At the GW (G0W0@HSE06) level, cotunnite hafnium(IV) oxide shows a computed band-gap energy of 5.21 eV. In the lab, HfO2 (monoclinic, P21/c) shows a band gap of 5.7 eV. According to PET-MAD-S 1.6 (machine-learned potential), Ir6 Mo1 Nb1 (P-6m2) (+1.6% uniaxial strain along [1-100]) has a mean atomic volume of 14.8 A^3/atom. At the LDA level, A15 Mo$_3$Ge (Pm-3n) shows a mean atomic volume of 14.6 A^3/atom. At the PBEsol level, Mg5 Zr4 (I4/mmm) (-2% biaxial strain in the (110) plane) shows a mean atomic volume of 21.7 A^3/atom.